Simulation summary

monoclinic BeP₂O₄F₄ [C2] by HSE06 → theoretical E_g (direct) 8.35 eV
tetragonal LaCs₃I₄Br₂ [P4₂/m] by r2SCAN+rVV10 → lowest optical phonon frequency -8 1/cm, frequency of the highest phonon mode 171 1/cm